Computed values

Task: estimate the GFN1-xTB (tight binding) result for Cd1 Pb6 S1 Te6 in R3m.
Answer: C44 45.98 GPa, polycrystalline Poisson's ratio ν (Hill average) 0.326, polycrystalline longitudinal elastic wave velocity vl 3.434 km s⁻¹, polycrystalline transverse sound velocity 1.744 km s⁻¹ and ΘD (elastic) 189.5 K

Task: estimate the PBEsol result for Al5 As4 Bi3 In2 in R3m.
Answer: C44 20.20 GPa, polycrystalline Poisson's ratio ν (Hill average) 0.304, polycrystalline longitudinal elastic wave velocity vl 3.865 km s⁻¹, polycrystalline transverse sound velocity 2.050 km s⁻¹ and ΘD (elastic) 224.6 K

Q: What does HSE03 give for Cd1 La1 Li1 Sc1 in F-43m?
A: The C44 is 28.47 GPa, the polycrystalline Poisson's ratio ν (Hill average) is 0.299, the polycrystalline longitudinal elastic wave velocity vl is 3.865 km s⁻¹, the polycrystalline transverse sound velocity is 2.069 km s⁻¹ and the ΘD (elastic) is 231.8 K.

Q: What does PET-OMAD-S (machine-learned potential) give for As2 In4 P1 Sb1 in I-4?
A: The C44 is 33.01 GPa, the polycrystalline Poisson's ratio ν (Hill average) is 0.298, the empirical Vickers hardness estimate is 3.724 GPa, the polycrystalline longitudinal elastic wave velocity vl is 3.959 km s⁻¹, the polycrystalline transverse sound velocity is 2.125 km s⁻¹ and the ΘD (elastic) is 230.1 K.

Task: estimate the PET-OMat-S (machine-learned potential) result for Mg2SnSiP4 in I-4.
Answer: C44 44.67 GPa, polycrystalline Poisson's ratio ν (Hill average) 0.284, polycrystalline longitudinal elastic wave velocity vl 6.094 km s⁻¹, polycrystalline transverse sound velocity 3.348 km s⁻¹ and ΘD (elastic) 388.9 K

Task: estimate the PBEsol result for Hg1 Na1 Sb1 Se4 in I-4.
Answer: C44 2.32 GPa

Task: estimate the rigid-ion Morse (force field) result for Mg4 O5 Zn1 in I4/m.
Answer: C44 108.5 GPa, polycrystalline Poisson's ratio ν (Hill average) 0.251, polycrystalline longitudinal elastic wave velocity vl 8.519 km s⁻¹, polycrystalline transverse sound velocity 4.915 km s⁻¹ and ΘD (elastic) 769.0 K

Q: What does MACE-MPA-0 (machine-learned potential) give for Fe1 Nb5 in P4/mmm?
A: The C44 is 14.42 GPa, the polycrystalline Poisson's ratio ν (Hill average) is 0.430, the polycrystalline longitudinal elastic wave velocity vl is 5.125 km s⁻¹, the polycrystalline transverse sound velocity is 1.797 km s⁻¹ and the ΘD (elastic) is 236.5 K.

Task: estimate the PET-OMat-S (machine-learned potential) result for Au1 Ca2 Ni3 in R-3m.
Answer: C44 40.43 GPa, polycrystalline Poisson's ratio ν (Hill average) 0.309, polycrystalline longitudinal elastic wave velocity vl 4.463 km s⁻¹, polycrystalline transverse sound velocity 2.345 km s⁻¹ and ΘD (elastic) 304.5 K

Q: What does PET-OMAD-S (machine-learned potential) give for C4 Cd3 N8 Sr1 in R-3m?
A: The C44 is 13.53 GPa, the highest Γ-point phonon frequency of the simulation cell is 2037 cm⁻¹, the mixing enthalpy with respect to R-3m CdCN2 and R-3m SrCN2 is 11.33 meV/atom, the polycrystalline Poisson's ratio ν (Hill average) is 0.372, the polycrystalline longitudinal elastic wave velocity vl is 5.094 km s⁻¹ and the polycrystalline transverse sound velocity is 2.301 km s⁻¹.

Task: estimate the PET-MAD-S 1.6 (machine-learned potential) result for In5N3P2 in R3m.
Answer: C44 33.12 GPa, polycrystalline Poisson's ratio ν (Hill average) 0.318, empirical Vickers hardness estimate 6.063 GPa, polycrystalline longitudinal elastic wave velocity vl 5.071 km s⁻¹, polycrystalline transverse sound velocity 2.618 km s⁻¹ and ΘD (elastic) 325.8 K

Q: What does PBEsol give for Cu1 In1 La1 Sr1 in F-43m?
A: The C44 is 21.29 GPa, the unscreened plasma energy averaged over polarisation directions is 4.024 eV, the product of resistivity and electron mean free path, averaged over directions is 15.69 10⁻¹⁶ Ω m², the polycrystalline Poisson's ratio ν (Hill average) is 0.328, the polycrystalline longitudinal elastic wave velocity vl is 3.328 km s⁻¹ and the polycrystalline transverse sound velocity is 1.683 km s⁻¹.

Task: estimate the PBEsol result for LiAg2Ge in Fm-3m.
Answer: C44 55.58 GPa and polycrystalline Poisson's ratio ν (Hill average) 0.349

Q: What does r2SCAN give for chalcopyrite CuBS2?
A: The C44 is 87.49 GPa, the polycrystalline Poisson's ratio ν (Hill average) is 0.263, the polycrystalline longitudinal elastic wave velocity vl is 7.253 km s⁻¹, the polycrystalline transverse sound velocity is 4.112 km s⁻¹ and the ΘD (elastic) is 564.1 K.

Task: estimate the SevenNet-0 (machine-learned potential) result for Cu2 O5 Zn3 in R3m.
Answer: C44 22.64 GPa, polycrystalline Poisson's ratio ν (Hill average) 0.403, polycrystalline longitudinal elastic wave velocity vl 5.411 km s⁻¹, polycrystalline transverse sound velocity 2.177 km s⁻¹ and ΘD (elastic) 319.6 K

Task: estimate the MACE-MPA-0 (machine-learned potential) result for Al1 Se1 Ti1 in P4/nmm.
Answer: C44 62.01 GPa and polycrystalline Poisson's ratio ν (Hill average) 0.249

Task: estimate the PET-OMAD-S (machine-learned potential) result for C3 Nb2 W2 in R3m.
Answer: C44 70.93 GPa, polycrystalline Poisson's ratio ν (Hill average) 0.340, polycrystalline longitudinal elastic wave velocity vl 5.963 km s⁻¹, polycrystalline transverse sound velocity 2.933 km s⁻¹ and ΘD (elastic) 433.3 K

Q: What does MACE-MPA-0 (machine-learned potential) give for As1 C2 Ga1 Ta4 in P-6m2?
A: The C44 is 120.4 GPa, the polycrystalline Poisson's ratio ν (Hill average) is 0.285, the polycrystalline longitudinal elastic wave velocity vl is 5.184 km s⁻¹, the polycrystalline transverse sound velocity is 2.843 km s⁻¹ and the ΘD (elastic) is 388.7 K.

Task: estimate the PET-OMAD-S (machine-learned potential) result for Ag3 In1 in P-6m2.
Answer: C44 33.82 GPa, polycrystalline Poisson's ratio ν (Hill average) 0.358, polycrystalline longitudinal elastic wave velocity vl 3.557 km s⁻¹, polycrystalline transverse sound velocity 1.674 km s⁻¹ and ΘD (elastic) 213.4 K

Q: What does SevenNet-l3i5 (machine-learned potential) give for Pt3 V2 Zn1 in P4/mmm?
A: The C44 is 90.78 GPa, the polycrystalline Poisson's ratio ν (Hill average) is 0.348, the polycrystalline longitudinal elastic wave velocity vl is 4.576 km s⁻¹, the polycrystalline transverse sound velocity is 2.212 km s⁻¹ and the ΘD (elastic) is 304.2 K.

Task: estimate the PET-OMat-S (machine-learned potential) result for La2 Se1 Sn1 in R-3m.
Answer: C44 41.12 GPa, polycrystalline Poisson's ratio ν (Hill average) 0.317, polycrystalline longitudinal elastic wave velocity vl 3.640 km s⁻¹, polycrystalline transverse sound velocity 1.883 km s⁻¹ and ΘD (elastic) 197.2 K

Q: What does r2SCAN give for Al2 Rh1 Ti1 in P4mm?
A: The C44 is 114.5 GPa.

Q: What does PET-OMat-S (machine-learned potential) give for HfRu4Zn2Ge in P4/mmm?
A: The C44 is 99.80 GPa, the polycrystalline Poisson's ratio ν (Hill average) is 0.306, the polycrystalline longitudinal elastic wave velocity vl is 5.227 km s⁻¹, the polycrystalline transverse sound velocity is 2.762 km s⁻¹ and the ΘD (elastic) is 376.3 K.

Task: estimate the PET-MAD-S 1.6 (machine-learned potential) result for Be1 Se6 Zn5 in P3m1.
Answer: C44 26.66 GPa, polycrystalline Poisson's ratio ν (Hill average) 0.285, polycrystalline longitudinal elastic wave velocity vl 4.504 km s⁻¹, polycrystalline transverse sound velocity 2.471 km s⁻¹ and ΘD (elastic) 293.4 K